DFT results

Calculations on tetragonal LaPtGe2Si (I4mm, #107) with MACE-MPA-0 (machine-learned potential) (remark: without LO-TO splitting) yield a highest Γ-point phonon frequency of 322 1/cm.